F at the (20-21)[1-210] symmetric tilt grain boundary in hcp Ru, substituting for Ru 0.9 Å from the boundary plane, one solute atom per 0.72 nm²; r2SCAN (remark: this method missed its lab check); energy of the segregated solute minus that of the solute on a substitutional site in bulk Ru: -1.66 eV